| crystal | symmetry | system | method | remark | result | measured |
|---|---|---|---|---|---|---|
| Rh2Si | Pnma | (100) surface plane, Co2Si-type structure, axes b < a < c, 16.4 Å slab, relaxed in the 1×1 cell, cut between atomic planes 0.72 Å apart, with Rh outermost on both sides | r2SCAN | - | work function (the lower of its 2 distinct values) 4.27 eV; work function (the higher of its 2 distinct values) 4.66 eV | - |
| Rh | Fm-3m | cleavage fracture on a (111) plane decorated with Nb_Rh substitutional defects, 4.0 Nb per nm² or 1 per 4 primitive cells of the plane, neutral cell, cut between atomic planes 2.19 Å apart, with Nb on the relaxed surface after cleaving | r2SCAN | r2SCAN probably overstates the clean faces' magnetism | work function (of the face with Nb) 5.00 eV | - |
| Mo | Im-3m | cleavage fracture on a (100) plane decorated with Ca_Mo substitutional defects, 2.52 Ca per nm² or 1 per 4 primitive cells of the plane, neutral cell, cut between atomic planes 1.58 Å apart, with Ca on the relaxed surface after cleaving | r2SCAN | r2SCAN probably overstates the clean faces' magnetism | work function (of the face with Ca) 3.16 eV | - |
| W | Im-3m | (701) surface plane, unreconstructed, vicinal to (100) | r²SCAN+rVV10 on rescaled PBEsol geometries | not checked against measurements | work function 4.18 eV | W (bcc, Im-3m): work function = 4.55 eV |
| Co | Fm-3m | (5 -1 1)-oriented surface, unreconstructed, vicinal to (100) | LDA on rescaled PBEsol geometries | not checked against measurements | work function 4.91 eV | - |
| Cu | Fm-3m | cleavage fracture on a (111) plane decorated with Ag_Cu substitutional defects, 18.09 Ag per nm² or 1 per primitive cell of the plane, neutral cell, cut between atomic planes 2.06 Å apart, with Ag on the relaxed surface after cleaving | r2SCAN | - | work function (of the face with Ag) 4.72 eV | - |
| NTi | Fm-3m | cleavage fracture on a (100) plane decorated with Ni_Ti substitutional defects, 2.79 Ni per nm² or 1 per 4 primitive cells of the plane, neutral cell, cut between atomic planes 2.12 Å apart, with Ti and N outermost on both sides, with Ni on the relaxed surface after cleaving | r2SCAN | - | work function (of the face with Ni) 3.34 eV | - |
| Al(111) with Bi in a quarter of its top layer | - | - | RPBE | the added element's arrangement is assumed | work function 3.92 eV | - |